{"formula": "K2NaTaO8", "sg": "I-42m", "xc": "GGA-PBEsol", "volume [Å³ per atom]": 14.0}
{"formula": "AlGaN₂", "sg": "P4/nmm", "xc": "r²SCAN", "volume [Å³ per atom]": 8.8}
{"formula": "NiO₆SSr", "sg": "P312", "xc": "LDA", "remark": "doubtful", "static dielectric constant": 11.2}
{"formula": "Au₂CuHf₃In₃Pd₃", "sg": "Imm2", "xc": "PET-OMAD-S (machine-learned potential)", "volume [Å³ per atom]": 17.5}
{"formula": "CSiW₂", "sg": "Pmm2", "xc": "HSE", "formation energy [eV per atom]": 0.15}
{"formula": "Au₅Nb", "sg": "Cmmm", "case": "-0.8% uniaxial strain along [001]", "xc": "r²SCAN", "lowest optical phonon at the zone centre (negative if imaginary) [cm⁻¹]": 54.02}
{"formula": "cubic S₂Ti", "case": "+6.75% shear strain between [110] and [001]", "xc": "PET-OMat-S (machine-learned potential)", "energy relative to the unstrained cell [meV/atom]": 9.314, "shear stress [GPa]": 2.286}
{"formula": "Co₃Mn₂Ni₃Pt₃W", "sg": "P1̄", "xc": "r²SCAN", "volume [Å³ per atom]": 12.8}